Within PBE, the B2 SmRh(100) surface is found to have a surface energy σ of 1.35 J/m². Within r2SCAN, MoCoP (space group Pnma) (remark: the magnetic order is undecided) is found to have a maximum local magnetic moment of 0.38 μB, a J_s of 0.04 T, an absolute DOS spin polarization at E_F of 38 % and a lowest energy among non-FM spin configurations, referenced to FM of 3 meV per magnetic atom. CsPd2Cu2As2 (space group P6_3/mmc) was studied in r2SCAN, where its density equals 7.15 g/cm³, its E_compound − E_competing phases equals 110 meV atom⁻¹, its E_coh per atom equals 3.50 eV atom⁻¹ and its Fermi-level density of states equals 0.38 per eV per atom. Within PBE, Th5Ge2S3 (space group I4/mmm) is found to have an E_f of -1.42 eV atom⁻¹. ⅔ CH3 + ⅓ I on Si(111) at +3% strain was studied in PBEsol (remark: counted from the hydrogen-terminated face), where its induced surface stress equals -0.262 N/m. the UGaSi(011) surface (space group Imma) was studied in RPBE, where its RPBE adsorption energy of H equals -0.21 eV, its adsorption energy of CO calculated with the RPBE functional equals -1.76 eV and its H adsorption energy minus CO adsorption energy (RPBE) equals 1.55 eV. SrSc2Sb (space group Cmcm) was studied in r²SCAN+rVV10, where its E_f equals -0.75 eV atom⁻¹. Within r2SCAN, Li2BaCaH6 (space group P4/mmm) (remark: without LO-TO splitting) is found to have a highest Γ-point phonon frequency of 1389 cm⁻¹. LiCu2I3 (space group Imm2) was studied in r²SCAN+rVV10, where its volume equals 28.3 Å3/atom. ThNCl (space group P4/nmm) was studied in r2SCAN, where its magnetic moment equals 0.00 μB/atom. Ca3PBr3 (space group Pm-3m) was studied in r2SCAN, where its density equals 3.22 g/cm³. Bi2CdS4 (space group C2/m) was studied in r²SCAN+rVV10, where its volume equals 26.5 Å3/atom. Within r2SCAN, rocksalt TiN (space group Fm-3m) is found to have an E_f of -1.94 eV atom⁻¹. As measured, it has a formation enthalpy of -337.6 kJ/mol (osbornite, 298 K). Within VASP (PBEsol), MoS2:Nb (50% WS2, [Nb] = 10^18 cm⁻³, growth temperature 1100 °C, anion share 0.1) is found to have a common logarithm of the number of holes per cubic centimeter of 17.59, an acceptor energy level of 0.104 eV, a base-10 logarithm of the equilibrium solubility in cm⁻³ of 20.51 and a supersaturation expressed as a chemical potential difference of -1.11 eV. Within r2SCAN, LaMgSb (space group I4/mmm) is found to have a magnetic moment of 0.00 μB/atom. Within r²SCAN+rVV10, LiClO2 (space group P4_2/ncm) is found to have an E_f of -0.85 eV atom⁻¹. NbSBr (space group I-4m2) was studied in r2SCAN, where its volume equals 22.9 Å3/atom. Within PBE, LaSn (space group Cmcm) is found to have a volume of 32.3 Å3/atom. Interstitial He in ZrTi2Ge (space group Cmcm) was studied in r2SCAN, where its binding energy (BE) of one additional He atom equals -2.54 eV, its ΔV_rel(He_i) equals 5.1 Å3 and its difference in total cell magnetic moment (with minus without one interstitial He atom) equals 0.02 μB. Mg4ZnO5 (space group I4/m) was studied in HSE06, where its computed direct gap E_g^dir equals 5.72 eV. Within PET-MAD, the ScZrNi2Sn2(001) surface (space group P-4m2) is found to have a MLIP molecular adsorption energy of CH4 (MLIP-relaxed structures) of -0.46 eV. Within PBE, ThMnGe (space group P4/nmm) is found to have an E_f of -0.44 eV atom⁻¹. Within r2SCAN, V3Zn2Ga7 (space group P4/mmm) is found to have a density of 7.52 g/cm³, an E_compound − E_competing phases of 45 meV atom⁻¹, an E_coh per atom of 3.25 eV atom⁻¹ and a Fermi-level density of states of 0.27 per eV per atom. Within r2SCAN, the BaGa2Si2(001) surface (space group I4/mmm) is found to have a surface energy σ of 0.47 J/m².